SevenNet-l3i5 (machine-learned potential) predicts that Pb4HgSeTe4 (No. 139) has an elastic stiffness coefficient c44 of 8.96 GPa, a Poisson's ratio νH in the Hill approximation of 0.242, a polycrystalline longitudinal sound velocity of 2.570 km/s, a polycrystalline transverse sound velocity of 1.499 km/s and a Debye temperature (elastic) of 153.0 K. SevenNet-0 (machine-learned potential) gives CaBePH (P3m1) an elastic stiffness coefficient c44 of 40.98 GPa, a Poisson's ratio νH in the Hill approximation of 0.253, a polycrystalline longitudinal sound velocity of 7.159 km/s, a polycrystalline transverse sound velocity of 4.118 km/s and a Debye temperature (elastic) of 568.0 K. MACE-MPA-0 (machine-learned potential) predicts that HfNb6P4 (P-6m2) (remark: doubtful: the cell is unstable against strain in DFT) has an elastic stiffness coefficient c44 of 90.76 GPa, a Poisson's ratio νH in the Hill approximation of 0.345, a polycrystalline longitudinal sound velocity of 6.356 km/s, a polycrystalline transverse sound velocity of 3.091 km/s and a Debye temperature (elastic) of 408.5 K. HISS gives LaNiO6Br (No. 149) (remark: not the ground state) an elastic stiffness coefficient c44 of 65.27 GPa, a largest atomic spin magnetic moment of 1.753 μB, a Poisson's ratio νH in the Hill approximation of 0.320, a polycrystalline longitudinal sound velocity of 6.457 km/s, a polycrystalline transverse sound velocity of 3.320 km/s and a Debye temperature (elastic) of 478.2 K. PET-OMat-S (machine-learned potential) predicts that Pd2Au2Al (No. 139) has an elastic stiffness coefficient c44 of 49.34 GPa, a Poisson's ratio νH in the Hill approximation of 0.394, a polycrystalline longitudinal sound velocity of 3.755 km/s, a polycrystalline transverse sound velocity of 1.570 km/s and a Debye temperature (elastic) of 209.8 K. PET-OMat-S (machine-learned potential) predicts that Co2B (No. 140) has an elastic stiffness coefficient c44 of 112.7 GPa, a Poisson's ratio νH in the Hill approximation of 0.307, a polycrystalline longitudinal sound velocity of 7.074 km/s, a polycrystalline transverse sound velocity of 3.736 km/s and a Debye temperature (elastic) of 605.6 K. PET-OMat-S (machine-learned potential) gives Sr2Ag4Si3 (No. 119) an elastic stiffness coefficient c44 of 24.67 GPa, a Poisson's ratio νH in the Hill approximation of 0.311, a polycrystalline longitudinal sound velocity of 4.056 km/s, a polycrystalline transverse sound velocity of 2.125 km/s and a Debye temperature (elastic) of 250.2 K. PET-OMat-S (machine-learned potential) gives Cu2Pt (P-3m1) an elastic stiffness coefficient c44 of 53.03 GPa, a Poisson's ratio νH in the Hill approximation of 0.324, a polycrystalline longitudinal sound velocity of 4.481 km/s, a polycrystalline transverse sound velocity of 2.286 km/s and a Debye temperature (elastic) of 321.8 K. PET-MAD-S 1.6 (machine-learned potential) gives Ca3Re2O7 (No. 139) an elastic stiffness coefficient c44 of 23.30 GPa, a Poisson's ratio νH in the Hill approximation of 0.409, a polycrystalline longitudinal sound velocity of 5.657 km/s, a polycrystalline transverse sound velocity of 2.219 km/s and a Debye temperature (elastic) of 322.8 K. MACE-MPA-0 (machine-learned potential) predicts that KLaZr2O6 (No. 123) has an elastic stiffness coefficient c44 of 61.68 GPa, a Poisson's ratio νH in the Hill approximation of 0.292, a polycrystalline longitudinal sound velocity of 7.196 km/s, a polycrystalline transverse sound velocity of 3.902 km/s and a Debye temperature (elastic) of 531.0 K. MACE-MPA-0+D3(BJ) (machine-learned potential) gives SbSeBr (No. 186) an elastic stiffness coefficient c44 of 8.64 GPa and a Poisson's ratio νH in the Hill approximation of 0.290. SevenNet-0 (machine-learned potential) predicts that Hf4Sb2AsP (No. 164) has an elastic stiffness coefficient c44 of 56.08 GPa, a Poisson's ratio νH in the Hill approximation of 0.377, a polycrystalline longitudinal sound velocity of 3.737 km/s, a polycrystalline transverse sound velocity of 1.660 km/s and a Debye temperature (elastic) of 201.4 K. SOGGA gives InGa3As3Sb (No. 156) an elastic stiffness coefficient c44 of 26.33 GPa, a Poisson's ratio νH in the Hill approximation of 0.283, a hardness (Vickers, empirical estimate) of 4.709 GPa, a polycrystalline longitudinal sound velocity of 4.323 km/s, a polycrystalline transverse sound velocity of 2.378 km/s and a Debye temperature (elastic) of 269.0 K. PET-OMAD-S (machine-learned potential) gives InAl4P4Sb (No. 160) an elastic stiffness coefficient c44 of 7.93 GPa, a Poisson's ratio νH in the Hill approximation of 0.380, a hardness (Vickers, empirical estimate) of 2.777 GPa, a polycrystalline longitudinal sound velocity of 5.298 km/s, a polycrystalline transverse sound velocity of 2.329 km/s and a Debye temperature (elastic) of 275.5 K. PET-OMat-S (machine-learned potential) predicts that Cd2Hg3Te5 (I-4m2) has an elastic stiffness coefficient c44 of 19.87 GPa, a Poisson's ratio νH in the Hill approximation of 0.314, a polycrystalline longitudinal sound velocity of 2.799 km/s, a polycrystalline transverse sound velocity of 1.456 km/s and a Debye temperature (elastic) of 145.9 K. rVV10 gives half-Heusler MgPtSn an elastic stiffness coefficient c44 of 29.55 GPa, a Poisson's ratio νH in the Hill approximation of 0.350, a polycrystalline longitudinal sound velocity of 3.794 km/s, a polycrystalline transverse sound velocity of 1.821 km/s and a Debye temperature (elastic) of 217.7 K. PET-OMat-S (machine-learned potential) predicts that RePd5Sn (P4/mmm) has an elastic stiffness coefficient c44 of 65.82 GPa, a Poisson's ratio νH in the Hill approximation of 0.333, a polycrystalline longitudinal sound velocity of 4.419 km/s, a polycrystalline transverse sound velocity of 2.209 km/s and a Debye temperature (elastic) of 287.1 K. PET-MAD-S 1.6 (machine-learned potential) predicts that Sn2Ge11Si (R3m) has an elastic stiffness coefficient c44 of 27.51 GPa, a Poisson's ratio νH in the Hill approximation of 0.272, a hardness (Vickers, empirical estimate) of 4.626 GPa, a polycrystalline longitudinal sound velocity of 4.346 km/s, a polycrystalline transverse sound velocity of 2.433 km/s and a Debye temperature (elastic) of 278.0 K. SevenNet-l3i5 (machine-learned potential) gives Mn2FeInN (No. 123) an elastic stiffness coefficient c44 of 49.05 GPa, a Poisson's ratio νH in the Hill approximation of 0.361, a polycrystalline longitudinal sound velocity of 6.030 km/s, a polycrystalline transverse sound velocity of 2.813 km/s and a Debye temperature (elastic) of 416.2 K. DFT-r2SCAN predicts that RbUF6 (No. 148) (remark: doubtful) has an elastic stiffness coefficient c44 of 4.81 GPa, a Poisson's ratio νH in the Hill approximation of 0.262, a polycrystalline longitudinal sound velocity of 2.359 km/s, a polycrystalline transverse sound velocity of 1.341 km/s and a Debye temperature (elastic) of 171.8 K. HSEsol gives NbRu2Zn (No. 225) (constrained to the WRu2Zn lattice) an elastic stiffness coefficient c44 of 136.3 GPa, a Poisson's ratio νH in the Hill approximation of 0.330, a polycrystalline longitudinal sound velocity of 6.382 km/s, a polycrystalline transverse sound velocity of 3.215 km/s and a Debye temperature (elastic) of 449.2 K. rev-vdW-DF2 predicts that BaPbI (No. 166) has an elastic stiffness coefficient c44 of 9.43 GPa and a Poisson's ratio νH in the Hill approximation of 0.307. PET-OMAD-S (machine-learned potential) gives LuPd4 (No. 87) an elastic stiffness coefficient c44 of 70.18 GPa, a Poisson's ratio νH in the Hill approximation of 0.345, a polycrystalline longitudinal sound velocity of 4.176 km/s, a polycrystalline transverse sound velocity of 2.032 km/s and a Debye temperature (elastic) of 268.7 K. SOGGA11 gives TaAs (Fm-3m) an elastic stiffness coefficient c44 of 23.46 GPa and a Poisson's ratio νH in the Hill approximation of 0.343. SevenNet-0 (machine-learned potential) gives ZrNi2Ge (No. 194) an elastic stiffness coefficient c44 of 40.95 GPa, a Poisson's ratio νH in the Hill approximation of 0.371, a polycrystalline longitudinal sound velocity of 5.098 km/s, a polycrystalline transverse sound velocity of 2.306 km/s and a Debye temperature (elastic) of 316.9 K. MACE-MPA-0 (machine-learned potential) predicts that Ca2Ni6SiC (No. 166) has an elastic stiffness coefficient c44 of 56.91 GPa, a Poisson's ratio νH in the Hill approximation of 0.321, a polycrystalline longitudinal sound velocity of 5.592 km/s, a polycrystalline transverse sound velocity of 2.871 km/s and a Debye temperature (elastic) of 398.0 K. PET-OMat-S (machine-learned potential) gives RbAg2TlSe2 (No. 164) an elastic stiffness coefficient c44 of 11.27 GPa, a Poisson's ratio νH in the Hill approximation of 0.296, a polycrystalline longitudinal sound velocity of 2.703 km/s, a polycrystalline transverse sound velocity of 1.456 km/s and a Debye temperature (elastic) of 157.4 K. PET-OMat-S (machine-learned potential) predicts that PtZn2Si (No. 194) has an elastic stiffness coefficient c44 of 25.98 GPa, a Poisson's ratio νH in the Hill approximation of 0.370, a polycrystalline longitudinal sound velocity of 4.315 km/s, a polycrystalline transverse sound velocity of 1.958 km/s and a Debye temperature (elastic) of 263.6 K. SevenNet-0 (machine-learned potential) gives Ti3NbCu3 (No. 160) an elastic stiffness coefficient c44 of 24.77 GPa, a Poisson's ratio νH in the Hill approximation of 0.440, a polycrystalline longitudinal sound velocity of 4.539 km/s, a polycrystalline transverse sound velocity of 1.486 km/s and a Debye temperature (elastic) of 202.6 K. PET-OMat-S (machine-learned potential) predicts that CaMgAu2Si2 (No. 164) has an elastic stiffness coefficient c44 of 23.69 GPa, a Poisson's ratio νH in the Hill approximation of 0.312, a polycrystalline longitudinal sound velocity of 3.918 km/s, a polycrystalline transverse sound velocity of 2.047 km/s and a Debye temperature (elastic) of 253.7 K. MACE-MPA-0 (machine-learned potential) predicts that Pt3CuSi6 (No. 166) has an elastic stiffness coefficient c44 of 20.88 GPa, a Poisson's ratio νH in the Hill approximation of 0.416, a polycrystalline longitudinal sound velocity of 4.317 km/s, a polycrystalline transverse sound velocity of 1.640 km/s and a Debye temperature (elastic) of 220.4 K. MACE-MPA-0 (machine-learned potential) gives Ta3RhFe2Al3 (P-62m) an elastic stiffness coefficient c44 of 90.22 GPa, a Poisson's ratio νH in the Hill approximation of 0.350, a polycrystalline longitudinal sound velocity of 5.047 km/s, a polycrystalline transverse sound velocity of 2.421 km/s and a Debye temperature (elastic) of 330.8 K.